Computed values

Pd6In3Hf2Ga [#65] was studied in SevenNet-0 (machine-learned potential), where its ΔE_f equals -0.6 eV per atom.